At the PBEsol level, a (110) thin film of ZnSe (zinc selenide) (thickness ~10 Å, S replacing the outermost Se atoms) shows a mean distance to the closest neighbouring atom of 2.343 Å, a distance between the outermost atomic planes of 7.928 Å and a first-neighbor distance from a substitutional site to the film's host atoms of 2.280 Å.
According to PBEsol, a (100) thin film of intermetallic Hf2Pd (thickness ~8 Å, Ag replacing the outermost Pd atoms) has a mean distance to the closest neighbouring atom of 2.832 Å, a distance between the outermost atomic planes of 6.587 Å and a first-neighbor distance from a substitutional site to the film's host atoms of 2.906 Å.
At the PBE+D3(BJ) level, a sheet of Bi3Se4 (R-3m) (1 layer) shows a mean distance to the closest neighbouring atom of 2.902 Å, a distance between the outermost atomic planes of 10.04 Å and a lattice parameter a of 4.285 Å.
At the PBEsol level, the (1 0 0) surface plane of ordered W0.5Mo0.5Si2 (C2/m) (film thickness 15.6 Å) shows a mean distance to the closest neighbouring atom of 2.560 Å, a vertical distance between the film's topmost and bottommost nuclei of 14.16 Å and a shortest interatomic distance of 2.511 Å.
According to PBE, the (1 0 0) surface plane of LaSi (lanthanum silicide) (Cmcm) (film thickness 9.2 Å) has a mean distance to the closest neighbouring atom of 2.757 Å, a vertical distance between the film's topmost and bottommost nuclei of 6.899 Å and a shortest interatomic distance of 2.388 Å.
At the PBEsol level, the (010) surface of CsGaSe3 (P21/c) (12.8 Å film) shows a mean distance to the closest neighbouring atom of 2.629 Å, a vertical distance between the film's topmost and bottommost nuclei of 11.10 Å and a shortest interatomic distance of 2.377 Å.
According to PBEsol, the (11-20) surface of HfTiSi2 (R-3m) (5.7 Å film) has a mean distance to the closest neighbouring atom of 2.510 Å, a vertical distance between the film's topmost and bottommost nuclei of 4.279 Å and a shortest interatomic distance of 2.411 Å.
At the LDA level, the (11-20) surface plane of PbSnTe2 (lead tin telluride) (R-3m) (film thickness 4.5 Å) shows a mean distance to the closest neighbouring atom of 2.937 Å, a vertical distance between the film's topmost and bottommost nuclei of 2.257 Å and a shortest interatomic distance of 2.915 Å.
According to PBE, the (1 0 0) surface plane of intermetallic SrCa5 (C2/m) (film thickness 6.5 Å) has a mean distance to the closest neighbouring atom of 3.786 Å, a vertical distance between the film's topmost and bottommost nuclei of 3.584 Å and a shortest interatomic distance of 3.751 Å.
At the PBE level, the (100) surface of LiCuIn4 (I422) (6.7 Å film) shows a mean distance to the closest neighbouring atom of 2.771 Å, a vertical distance between the film's topmost and bottommost nuclei of 5.457 Å and a shortest interatomic distance of 2.701 Å.
At the PBEsol level, the (11-20) surface plane of Zn4SSe2Te (P3m1) (film thickness 8.0 Å) shows a mean distance to the closest neighbouring atom of 2.368 Å, a vertical distance between the film's topmost and bottommost nuclei of 7.021 Å and a shortest interatomic distance of 2.241 Å.
At the PBE level, the (0 1 0) surface plane of B31 NiSi (film thickness 10.2 Å) shows a mean distance to the closest neighbouring atom of 2.269 Å, a vertical distance between the film's topmost and bottommost nuclei of 8.324 Å and a shortest interatomic distance of 2.247 Å.
According to PBE+D3(BJ), a freestanding sheet of TaBiS2Se2 (Cm) (1 monolayer) has a mean distance to the closest neighbouring atom of 2.575 Å, a distance between the outermost atomic planes of 3.496 Å, a lattice parameter a of 3.498 Å and a lattice parameter b of 6.701 Å.
At the PBE+D3(BJ) level, a freestanding sheet of In2GaSe3 (indium gallium selenide) (Cm) (1 monolayer) shows a mean distance to the closest neighbouring atom of 2.581 Å, a distance between the outermost atomic planes of 5.393 Å, a lattice parameter a of 3.935 Å and a lattice parameter b of 20.47 Å.
At the PBEsol level, the (0 1 0) surface plane of HfMoAs2 (hafnium molybdenum arsenide) (Imm2) (film thickness 5.3 Å) shows a mean distance to the closest neighbouring atom of 2.540 Å, a vertical distance between the film's topmost and bottommost nuclei of 3.722 Å and a shortest interatomic distance of 2.474 Å.
According to rev-vdW-DF2, a freestanding sheet of MnBi2S4 (manganese bismuth sulfide) (R-3m) (2-layer slab) has a mean distance to the closest neighbouring atom of 2.674 Å, a distance between the outermost atomic planes of 21.98 Å and an average spacing between adjacent layers of 12.36 Å.